{"formula": "chalcopyrite silver aluminum sulfide", "xc": "HSE06 with spin-orbit coupling where it matters, averaged at 300 K, over all directions", "HSE06 mean hole effective mass mh* [mₑ]": 1.98}
{"formula": "Ru4ZnSi3", "sg": "#123", "xc": "r2SCAN", "rigidity modulus [GPa]": 121, "E-modulus [GPa]": 314}
{"formula": "CsCoZr3SiS3", "sg": "#166", "xc": "r2SCAN", "rigidity modulus [GPa]": 46, "E-modulus [GPa]": 118}
{"formula": "WReCo2B2", "sg": "Pmn21", "case": "dilute Cu solute", "xc": "r2SCAN", "E_sol(Cu) [eV]": 1.13, "solution energy of Cu referenced to its chemical potential at saturation [eV]": 1.13, "change in crystal volume on incorporating a single copper impurity [Å3]": 1.5, "ΔH_sol(saturation) − ΔH_sol(elemental reference) [eV]": 0.00}
{"formula": "HfZnGa5P7", "sg": "#21", "case": "(1 0 1) slab", "xc": "r2SCAN", "valence band maximum below the vacuum level [eV]": 5.43}
{"formula": "Mg2ZrN2", "sg": "#164", "case": "neutral V_Mg center", "xc": "r2SCAN+rVV10 with the RPA's correction", "RPA-corrected magnesium vacancy formation energy [eV]": 1.40}
{"formula": "Li2PbCd13Se16", "sg": "I-42m", "xc": "r2SCAN", "theoretical energy gap [eV]": 0.39}
{"formula": "Mg23GeN16", "sg": "#1", "case": "(1 -1 0) slab", "xc": "r2SCAN", "specific surface energy [J/m²]": 1.32}
{"formula": "Bi4Cu4O4S5", "sg": "#10", "xc": "r2SCAN+rVV10", "theoretical energy gap [eV]": 0.00}
{"formula": "skippenite (Bi2TeSe2)", "xc": "r2SCAN+D4", "K0 [GPa]": 31}
{"formula": "K4W3Mo3O20", "sg": "#4", "xc": "r2SCAN+U+rVV10", "K0 [GPa]": 36}
{"formula": "NdB3N4", "sg": "P-62c", "xc": "r2SCAN", "formation energy per atom [eV/atom]": -1.34}
{"formula": "Mg3Nb6O11", "sg": "#164", "xc": "a learned potential, on slabs that it relaxed and DFT didn't", "⟨γ⟩_Wulff (MLIP-relaxed slabs, not DFT-relaxed) [J/m²]": 1.96, "fractional contribution of the dominant facet family to the Wulff surface area, using MLFF-relaxed rather than DFT-relaxed slabs [%]": 32, "equilibrium morphology flatness from MLFF-optimised slabs without DFT re-optimisation": 1.08, "equilibrium crystal shape (ECS) elongation from MLFF-relaxed slabs without DFT relaxation": 1, "ECS sphericity from MLFF-relaxed slabs without DFT relaxation": 0.93}
{"formula": "K3GaSiO5", "sg": "#33", "xc": "HSE06", "theoretical energy gap [eV]": 5.09}
{"formula": "LiNd3SiS7", "sg": "#173", "case": "(21-31) slab", "xc": "r2SCAN", "specific surface energy [J/m²]": 0.82}
{"formula": "CdP2O6N2H6", "sg": "#147", "xc": "r2SCAN+D4", "volume per atom [Å3/atom]": 9.2}
{"formula": "Cr3SiTe3", "sg": "#176", "xc": "r2SCAN", "theoretical energy gap [eV]": 0.00}
{"formula": "FeCo3", "sg": "#221", "xc": "r2SCAN", "equilibrium crystal shape (ECS) elongation": 1, "flatness of the minimum-surface-energy crystal shape": 1, "area-averaged γ of the equilibrium crystal shape (ECS) [J/m²]": 2.61, "5 nm particle formation energy [eV/atom]": 0.207, "equilibrium crystal shape (ECS) sphericity Ψ": 0.98}
{"formula": "Cs3Sc8Zr4O8N8", "sg": "#143", "xc": "r2SCAN+rVV10", "net magnetization [μB/atom]": 0.00}
{"formula": "Sr3LuScO6", "sg": "R-3c", "xc": "PBEsol, at the ground state's structure", "predicted Ce³⁺ 5d level position below the host CBM [eV]": 0.88}
{"formula": "RaHgTe2", "sg": "#140", "xc": "r2SCAN", "electronic dielectric permittivity εel (r2SCAN meta-GGA)": 7.23}
{"formula": "2H-MoTe2", "sg": "P63/mmc", "case": "(0001) surface", "xc": "r2SCAN+D4", "specific surface energy [J/m²]": 0.16}
{"formula": "Ag8HgIn8GeTe7S7", "sg": "#1", "xc": "HSEsol", "formation energy per atom [eV/atom]": -0.32}
{"formula": "Mg4NbRh4Ga", "sg": "#38", "xc": "r2SCAN", "formation energy per atom [eV/atom]": -0.55}
{"formula": "BaLa5Te8", "sg": "#82", "xc": "r2SCAN+rVV10", "volume per atom [Å3/atom]": 33.2}
{"formula": "hexagonal strontium nickelate", "sg": "#194", "xc": "r2SCAN+U", "net magnetization [μB/atom]": 0.00}
{"formula": "Na3Li4SrAg2Mg2Te8", "sg": "C2", "xc": "r2SCAN", "rigidity modulus [GPa]": 12, "E-modulus [GPa]": 31}
{"formula": "Sr2Al2Ge2Te", "sg": "#166", "xc": "r2SCAN", "formation energy per atom [eV/atom]": -0.89}
{"formula": "Sb2P9", "sg": "#15", "xc": "HSE06", "theoretical energy gap [eV]": 1.88}
{"formula": "CoPd5", "sg": "#65", "xc": "r2SCAN", "maximum local magnetic moment [μ_B]": 2.36, "μ_0M_s [T]": 0.53, "spin polarization ratio at the Fermi energy (absolute value) [%]": 53, "energy gain of the FM state over the most stable alternative spin configuration [meV per magnetic atom]": 61}
{"formula": "Li3La8CuNb4O24", "sg": "P-1", "case": "(110) surface", "xc": "r2SCAN", "specific surface energy [J/m²]": 0.97}
{"formula": "YCoAl2", "sg": "#63", "xc": "r2SCAN", "volume per atom [Å3/atom]": 17.6}